Computed values

Task: estimate the r2SCAN ΔSCF on r2SCAN+rVV10 geometries result for a surface Hf atom (bonded to 6 O, and to O of the adsorbate; 1.6 Å below the adsorbate-free surface's top heavy atom) beside intact adsorbed acetic acid on monoclinic HfO2(001) after amination, with bridge-bonded NH2 at 3.8 nm⁻² and bridge-bonded OH at 3.8 nm⁻² (coverage = 0.95/nm2) (remark: its lab check passed, but had no case like this; the surface is metastable, as it has a lower form; its calibration, in a metal, may not carry over; at best metastable, as a reacted form is lower; a bond of the surface opens; less sure for a transition metal in a compound).
Answer: core-level Hf 4f7/2 binding energy (from the vacuum level of the adsorbate-free surface, calibrated to one measured line) 20.97 eV